1. triclinic PdIn₂SiSe₆ in P-1, no. 2: r²SCAN+rVV10 energy above competing phases 17 meV/atom
2. orthorhombic dibarium ferrite in Ama2, no. 40: r2SCAN energy above competing phases 26 meV/atom
3. hexagonal ZrTiWMn₃ in P6₃mc, no. 186: r2SCAN energy above competing phases 65 meV/atom, states at Fermi level 0.94 per eV per atom
4. monoclinic La₂PNSe₄ in P2₁, no. 4: r²SCAN+rVV10 energy above competing phases 102 meV/atom, cohesive energy 4.97 eV/atom
5. tetragonal AlV₂O₄ in I4₁/amd, no. 141: r²SCAN+U energy above competing phases -47 meV/atom
6. rhombohedral Ag₅Fe₃F₁₄ in R-3m, no. 166: r2SCAN energy above competing phases 19 meV/atom
7. orthorhombic Li₂AgBi in Pnma, no. 62: r²SCAN+D4 energy above competing phases 24 meV/atom, states at Fermi level 0.03 per eV per atom
8. Y9Fe4Ni2 in P-1: r2SCAN energy above competing phases 123 meV/atom, states at Fermi level 0.81 per eV per atom
9. Sb4Se5S in P21/m: r²SCAN+rVV10 energy above competing phases 11 meV/atom, cohesive energy 3.06 eV/atom
10. triclinic Sc₂ZrTaN₅ in P-1, no. 2: r2SCAN energy above competing phases 29 meV/atom, cohesive energy 6.86 eV/atom
11. NiN2O2F4 in C2/m: r²SCAN+rVV10 energy above competing phases 27 meV/atom, cohesive energy 3.74 eV/atom
12. monoclinic phosphoryl nitride in C2, no. 5: r2SCAN energy above competing phases 221 meV/atom
13. Rb4KBaMg8Ga8(NO)F48·2H2O in P1: r2SCAN energy above competing phases 20 meV/atom, cohesive energy 4.43 eV/atom
14. monoclinic Au₄Bi₂S in Pm, no. 6: r²SCAN+rVV10 energy above competing phases 52 meV/atom, cohesive energy 3.40 eV/atom, states at Fermi level 0.26 per eV per atom
15. triclinic K₂BaBi₃MnFe₅O₁₅ in P-1, no. 2: r2SCAN energy above competing phases 25 meV/atom
16. rhombohedral TaIr₁₂In₃B₂ in R3m, no. 160: r2SCAN (remark: with spin-orbit coupling) energy above competing phases 34 meV/atom
17. orthorhombic Sc₂GaTiO₆ in Pna2₁, no. 33: r²SCAN+U energy above competing phases 61 meV/atom
18. trigonal Y₂GaP₃ in P3m1, no. 156: r²SCAN+rVV10 energy above competing phases 33 meV/atom, states at Fermi level 0.07 per eV per atom
19. trigonal Ni₂Pd₃Cu in P-3m1, no. 164: r2SCAN energy above competing phases 57 meV/atom, states at Fermi level 0.67 per eV per atom
20. rhombohedral CaNdNi₆ in R3m, no. 160: r2SCAN energy above competing phases 6 meV/atom, states at Fermi level 0.75 per eV per atom
21. orthorhombic trivanadium pentoxide in Cmc2₁, no. 36: r²SCAN+U energy above competing phases 17 meV/atom
22. Ti3NbAs5 in Cm: r²SCAN+rVV10 energy above competing phases 109 meV/atom
23. orthorhombic SmGdCrNiSi₄ in Pmmn, no. 59: r2SCAN energy above competing phases 1 meV/atom, states at Fermi level 0.25 per eV per atom
24. trigonal Sb₄Si₂Te₃ in P-3m1, no. 164: r²SCAN+D4 energy above competing phases 85 meV/atom, states at Fermi level 0.00 per eV per atom